Simulation summary

At the r2SCAN meta-GGA level, the (100) surface of intermetallic SrMgZnGa2 (space group I-4m2, tetragonal) (4.4 Å slab) shows a surface energy of 0.85 J/m2.
According to WC, Pb2Ta2O7 (lead tantalum oxide) (space group C2/m, monoclinic) has a mean electron effective mass of 0.99 m_e.
According to DFT (PBEsol), intermetallic HfZr3Pd2 (space group P4mm, tetragonal) has an elastic constant C33 of 164.1 GPa, an elastic constant C44 of 71.19 GPa, a Poisson's ratio (Hill average) of 0.325, a longitudinal speed of sound in a polycrystal of 4.712 km/s, a transverse speed of sound in a polycrystal of 2.399 km/s and an elastic Debye temperature of 298.5 K.
At the DFT-LDA level, the (110) surface of Ti8Ir2Ga (space group C2/m) (8.2 Å film) shows a work function of 3.68 eV.
According to r2SCAN meta-GGA, intermetallic Zr8Cu2FeNi (space group P422, tetragonal) has a volume of 18.7 Å³/atom.
According to PET-OMat-S (machine-learned potential), neutral antisite Ta on the Hf sublattice (Ta_{Hf}) in Hf2TaNb3C6 (hafnium tantalum niobium carbide) (space group P-3m1, trigonal) (vs. pure elements, 36 atoms/cell) has a formation energy of 0.85 eV.
According to HSEsol, BaSrZn2SiSn (space group P3m1) has a density of states within about 0.4 eV of the Fermi level of 0.226 states/eV per atom.
According to vdW-DF-cx, the (010) surface of Ti3InN (titanium indium nitride) (space group C2/m, monoclinic) (8.3 Å slab) (remark: doubtful: it includes the strain energy of another functional's geometry) has a surface energy of 2.02 J/m2.
According to DFT-LDA, Sc substituting for Sb in rhombohedral Sb (space group R-3m) (6.25% Sc) has a density of states within about 0.4 eV of the Fermi level of 0.226 states/eV per atom.
According to DFT-LDA, an As atom occupying a Ge lattice site (As_{Ge}) in Fe12CoGe3 (iron cobalt germanide) (space group Pm-3m, cubic) (substitution level 1/6) has a density of states within about 0.4 eV of the Fermi level of 1.144 states/eV per atom, a spin polarisation near the Fermi level of 0.97 %, a net spin moment of the cell of 44.05 μB and a largest spin moment on one atom of 2.407 μB.
According to r2SCAN meta-GGA, Mo3As (molybdenum arsenide) (space group Pm-3n, cubic) has a formation energy of -0.01 eV/atom.
At the HISS level, Ra2VNbO6 (radium vanadium niobium oxide) (space group I4/mmm, tetragonal) (remark: not the ground state) shows a largest spin moment on one atom of 1.656 μB.
At the r2SCAN meta-GGA level, the (001) surface of sanguite (CuKCl3) (8.6 Å slab) (remark: not the ground state; doubtful) shows an electron affinity of 5.83 eV.
At the DFT (PBEsol) level, neutral antisite Ag on the Ni sublattice (Ag_{Ni}) in Ni2AgZnF8 (nickel silver zinc fluoride) (space group Cmmm, orthorhombic) (24 atoms per supercell) (remark: not the ground state) shows a density of states within about 0.4 eV of the Fermi level of 0.579 states/eV per atom, a spin polarisation near the Fermi level of -17.52 %, a net spin moment of the cell of 5.163 μB and a largest spin moment on one atom of 1.713 μB.
According to DFT (PBEsol), a Fe atom occupying a Mn lattice site (Fe_{Mn}) in intermetallic ScHfMn4 (space group F-43m, cubic) (substitution level 1/16) has a substitution energy of -0.13 eV.
According to PBEsol+SOC, intermetallic NbCr (space group Pm-3m, cubic) has a density of states within about 0.2 eV of the Fermi level of 0.858 states/eV per atom.
At the r2SCAN+D3(BJ) level, 1T'-TaTe2 shows a density of states within about 0.4 eV of the Fermi level of 0.366 states/eV per atom, a shear modulus (Hill average) of 27.23 GPa, a Young's modulus (Hill average) of 66.85 GPa and a Poisson's ratio (Hill average) of 0.228.
According to DFT-LDA, the (100) surface of YMn2B2 (yttrium manganese boride) (space group I4/mmm, tetragonal) (3.4 Å slab) has a net magnetic moment of 1.07 μB/atom.
According to r2SCAN+rVV10+SOC, the (100) surface of intermetallic Au2ZnAl2 (space group Pmmn, orthorhombic) (10.7 Å slab) has a work function of 4.73 eV.
At the DFT (PBEsol) level, Cs2Br2Cl3F (space group P3m1, trigonal) shows a formation energy of -1.33 eV/atom.
At the DFT (PBEsol) level, AlGa4N3P2 (space group C2, monoclinic) shows a lowest optical phonon at the zone centre (negative if imaginary) of 140.5 cm⁻¹.
At the PET-OMAD-S (machine-learned potential) level, a neutral N vacancy (site 2 of 4) in TaNb2N3 (space group P-3m1) (48-atom cell, from the pure elements) shows a formation energy of 2.33 eV.
At the r2SCAN meta-GGA level, the (100) surface of LuCuO3 (space group Pnma) (12.2 Å film) shows an electron affinity of 5.77 eV.
At the HSE06 hybrid DFT level, the (100) surface of intermetallic MnNi3 (space group I4/mmm, tetragonal) (3.5 Å slab) shows a net magnetic moment of 1.79 μB/atom.
At the HSEsol level, the (100) surface of Sr2Pt4Si3 (space group I-4m2) (6.2 Å film) shows a work function of 3.84 eV.
At the PBEsol+DMFT level, intermetallic Fe2Pt4Pd3 (space group C2/m, monoclinic) shows a largest lasting moment of a d shell in the paramagnet of 2.865 μB and a largest instantaneous moment of a d shell of 3.010 μB.
According to r2SCAN meta-GGA, a Hf atom occupying a Ti lattice site (Hf_{Ti}) (site 1 of 3) in intermetallic Ti4Ni3 (space group R-3, rhombohedral) (substitution level 1/16) has a density of states within about 0.4 eV of the Fermi level of 1.199 states/eV per atom.
At the r2SCAN meta-GGA level, intermetallic Fe4Pt4Ni5 (space group I4/m, tetragonal) shows a calculated band gap of 0.00 eV.
At the optPBE-vdW level, a S atom occupying an O lattice site (S_{O}) in Ru4Cu3O12 (ruthenium copper oxide) (space group Im-3, cubic) (substitution level 1/24) shows a density of states within about 0.4 eV of the Fermi level of 0.722 states/eV per atom.
At the DFT (PBEsol) level, a neutral vacancy on the Au sublattice (V_{Au}) in CaAuZn2Ge (calcium gold zinc germanide) (space group I4mm, tetragonal) (vs. pure elements, 25 atoms/cell) shows a formation energy of 1.68 eV.
According to PET-OMat-S+D3(BJ) (machine-learned potential), a neutral vacancy on the Rh sublattice (V_{Rh}) in RhAgGeS4 (space group Imma, orthorhombic) (vs. pure elements, 28 atoms/cell) has a formation energy of 4.43 eV.
At the WC level, intermetallic Li2BeSn (space group F-43m, cubic) shows a density of states within about 0.4 eV of the Fermi level of 0.054 states/eV per atom.